Computed values

Ga2 In1 P1 Sb2 in Cm, no. 8 by optB88-vdW -> electronic DOS in a window of about ±0.4 eV centered on the Fermi energy 0.106 states/eV per atom
Co2CuAl2 in Cm by optB86b-vdW -> electronic DOS in a window of about ±0.4 eV centered on the Fermi energy 0.874 states/eV per atom, spin polarisation near the Fermi level -30.16 %, maximum local spin moment 0.975 Bohr magnetons
Ag1 Au1 Pt2 Zr8 in I4/mmm, no. 139, -2.4% biaxial strain in (100), no Poisson relaxation by r²SCAN+SOC -> electronic DOS in a window of about ±0.4 eV centered on the Fermi energy 0.571 states/eV per atom
ordered Sn0.5Ge0.5 in P-6m2, no. 187 by r2SCAN meta-GGA -> electronic DOS in a window of about ±0.4 eV centered on the Fermi energy 0.055 states/eV per atom
Bi1 Zn1 Zr1 in P4/nmm, no. 129 by DFT (PBEsol) -> electronic DOS in a window of about ±0.4 eV centered on the Fermi energy 0.484 states/eV per atom, maximum zone-centre phonon frequency ω_max of the modelled cell 237.7 1/cm
Sc4HfTiIr6 in C2/m, +1% biaxial strain in the (100) plane by HSE06 hybrid DFT -> electronic DOS in a window of about ±0.4 eV centered on the Fermi energy 0.254 states/eV per atom, ΔE vs. the undeformed cell 3.644 meV atom⁻¹, ⟨σ∥⟩ (tension positive) 3.567 GPa
SrCa3Bi6 in C2 by DFT (PBEsol) -> electronic DOS in a window of about ±0.4 eV centered on the Fermi energy 0.422 states/eV per atom, Voigt–Reuss–Hill shear modulus 16.11 GPa, Young's modulus (Voigt–Reuss–Hill average) 42.68 GPa, maximum zone-centre phonon frequency ω_max of the modelled cell 172.7 1/cm, E_mix (ref. Ca2Bi3 and Sr2Bi3, both Immm) 3.557 meV atom⁻¹, Poisson's ratio (Voigt–Reuss–Hill average) 0.325
ScHfRh2 in Fm-3m by DFT (PBEsol) -> electronic DOS in a window of about ±0.4 eV centered on the Fermi energy 0.705 states/eV per atom
C1 Hf3 Zr3 in P1, no. 1 by AM05 -> electronic DOS in a window of about ±0.4 eV centered on the Fermi energy 0.940 states/eV per atom
Ag1 Au1 F4 Na2 in Pm, no. 6 by r2SCAN meta-GGA -> electronic DOS in a window of about ±0.4 eV centered on the Fermi energy 0.191 states/eV per atom, Voigt–Reuss–Hill shear modulus 19.58 GPa, Young's modulus (Voigt–Reuss–Hill average) 53.10 GPa, maximum zone-centre phonon frequency ω_max of the modelled cell 373.9 1/cm, Poisson's ratio (Voigt–Reuss–Hill average) 0.356, polycrystalline P-wave velocity 3.675 km s⁻¹
Hf1 S1 Se1 in P3m1, no. 156, cell parameters taken from MoSSe by r²SCAN+D3(BJ) -> electronic DOS in a window of about ±0.4 eV centered on the Fermi energy 0.374 states/eV per atom
Ge2 Pb3 Si4 Sn3 in Cm, no. 8 by WC -> electronic DOS in a window of about ±0.4 eV centered on the Fermi energy 0.091 states/eV per atom